First-principles data

According to PBEsol ΔSCF on r2SCAN+rVV10 geometries, a C atom (bonded to 2 H, C and Zn; one of 2 alike) of intact adsorbed ZnEt2 on clean, dimerized Si₀.₅Ge₀.₅(100) with p(2x2) dimer buckling (coverage 0.82 per nm²) (remark: not checked against measurements; one random arrangement of the alloy; at best metastable, as a reacted form is lower) has a core-level C 1s binding-energy shift relative to C bonded to 2 H, C and Zn in gaseous ZnEt2 of -1.67 eV.
At the r2SCAN on r2SCAN+rVV10 geometries level, intact adsorbed CF3COOH on Si(100)-(2×1) with one OH and one H coadsorbed on each dimer in a non-alternating arrangement along the row (coverage 0.85 per nm²) (remark: the surface is metastable, as it has a lower form; at best metastable, as a reacted form is lower) shows an adsorption-induced vacuum level shift ΔE_vac (relative to the surface without adsorbate) of 0.34 eV.